Simulation summary

Compound; Symmetry; Case; Theory; Result
MgRhCo2C; P4/mmm, no. 123; neutral Rh vacancy defect (Vac_Rh), 30-atom host supercell; PBEsol; "mean outward shift of the defect site's first shell of neighbours -0.179 Å; largest shift of a host atom 0.228 Å"
HfNb2IrO8; Cmmm, no. 65; neutral O self-interstitial (O_i), 24-atom host supercell; OFR2; density of states within about 0.4 eV of the Fermi level 0.078 states/eV per atom